Calculated properties

We ran AMSET (on r²SCAN's bands) on Ag6PbBr8 (Fm-3m) (wavelength: 266, thickness: 1200, diameter: 40, bias: 3, gap: HSE06, bands: semilocal) and found that its electron mobility in the photodiode is 39.3 cm²/Vs and its hole mobility in the photodiode is 6.7 cm²/Vs. We ran AMSET (on r²SCAN's bands) on Bi2ThO4Cl2 (I4/mmm) (wavelength: 248, thickness: 2000, diameter: 80, bias: 5, gap: HSE06, bands: semilocal) and found that its electron mobility in the photodiode is 24.0 cm²/Vs and its hole mobility in the photodiode is 9.6 cm²/Vs. When Li2Ag4PbBr8 (P-3m1) (wavelength: 266, thickness: 1200, diameter: 40, bias: 3, gap: HSE06, bands: semilocal) is calculated with AMSET (on r²SCAN's bands), the electron mobility in the photodiode is 28.2 cm²/Vs and the hole mobility in the photodiode is 2.1 cm²/Vs. We ran AMSET (on r²SCAN's bands) on ordered SrCa2Sn0.5Ge0.5S4 (Cm) (wavelength: 580, thickness: 500, diameter: 5, bias: 0, gap: HSE06, bands: semilocal) and found that its electron mobility in the photodiode is 58.8 cm²/Vs and its hole mobility in the photodiode is 148.3 cm²/Vs. We ran AMSET (on r²SCAN's bands) on chalcopyrite lithium indium telluride (wavelength: 470, thickness: 400, diameter: 20, bias: 0.8, gap: HSE06, bands: semilocal) and found that its electron mobility in the photodiode is 124.4 cm²/Vs and its hole mobility in the photodiode is 27.5 cm²/Vs. When YSbO4 (P2/c) (wavelength: 193, thickness: 1000, diameter: 30, bias: 2, gap: HSE06, bands: semilocal) is calculated with AMSET (on r²SCAN's bands), the electron mobility in the photodiode is 55.7 cm²/Vs and the hole mobility in the photodiode is 2.8 cm²/Vs. When AlGeTe (R-3m) (wavelength: 940, thickness: 800, diameter: 10, bias: 2.8, gap: HSE06, bands: hse06) is calculated with AMSET (on HSE06's bands), the electron mobility in the photodiode is 2806.3 cm²/Vs and the hole mobility in the photodiode is 402.5 cm²/Vs. When HfNbN3 (R-3) (wavelength: 355, thickness: 2000, diameter: 80, bias: 5, gap: HSE06, bands: semilocal) is calculated with AMSET (on r²SCAN's bands), the electron mobility in the photodiode is 105.4 cm²/Vs and the hole mobility in the photodiode is 50.5 cm²/Vs. When ordered CdSn0.5Si0.5As2 (I-4) (wavelength: 850, thickness: 800, diameter: 10, bias: 2.8, gap: HSE06, bands: hse06) is calculated with AMSET (on HSE06's bands), the electron mobility in the photodiode is 3734.9 cm²/Vs and the hole mobility in the photodiode is 193.5 cm²/Vs. We ran AMSET (on r²SCAN's bands) on TlMg2SbO6 (R-3) and found that its electron mobility in the photodiode is 167.6 cm²/Vs and its hole mobility in the photodiode is 4.4 cm²/Vs. We ran AMSET (on r²SCAN's bands) on magnesium zinc nitride (MgZn2N2) (P-3m1) (wavelength: 470, thickness: 500, diameter: 20, bias: 1.2, gap: HSE06, bands: semilocal) and found that its electron mobility in the photodiode is 1034.8 cm²/Vs and its hole mobility in the photodiode is 35.6 cm²/Vs. We ran AMSET (on r²SCAN's bands) on LaGaGeO5 (Pbam) and found that its electron mobility in the photodiode is 164.8 cm²/Vs and its hole mobility in the photodiode is 12.1 cm²/Vs. We ran AMSET (on r²SCAN's bands) on ZrW2O8 (C2/c) (wavelength: 193, thickness: 1200, diameter: 40, bias: 3, gap: HSE06, bands: semilocal) and found that its electron mobility in the photodiode is 11.3 cm²/Vs and its hole mobility in the photodiode is 4.0 cm²/Vs. When strontium gallium oxide (Sr2Ga2O5) (Ima2) (wavelength: 248, thickness: 2000, diameter: 80, bias: 5, gap: HSE06, bands: semilocal, shift: 0.57) is calculated with AMSET (on r²SCAN's bands) (remark: with an input set by hand), the electron mobility in the photodiode is 86.2 cm²/Vs and the hole mobility in the photodiode is 8.3 cm²/Vs. We ran AMSET (on r²SCAN's bands) on Sn3O4 (tritin tetroxide) (P21/c) and found that its electron mobility in the photodiode is 56.4 cm²/Vs and its hole mobility in the photodiode is 13.5 cm²/Vs. When calcium bismuth oxide (CaBiO3) (R3) (wavelength: 430, thickness: 400, diameter: 20, bias: 0.8, gap: HSE06, bands: semilocal) is calculated with AMSET (on r²SCAN's bands), the electron mobility in the photodiode is 35.7 cm²/Vs and the hole mobility in the photodiode is 7.7 cm²/Vs.